ωB97X-D3(BJ) run on saddle point of the gas-phase SiCl3(CH2CH2CH3) + Si(NH2)(OSiH3)3 → SiCl2(NH2)(CH2CH2CH3) + SiCl(OSiH3)3 reaction, singlet path, step 1 of 2; second reactant: a molecular model of an amino group on oxide; surface modeled: silicon oxynitride finished: absolute value of the imaginary frequency = 76 cm-1, Hirshfeld charge of the first reactant fragment = -0.16 e
ωB97X-D3(BJ) run on first-order saddle point along the gas-phase silylation pathway from ScCl3 + SiH4 to Sc(SiH3)Cl2 + HCl, singlet pathway finished: absolute value of the imaginary frequency = 412 cm-1, Hirshfeld charge of the first reactant fragment = 0.02 e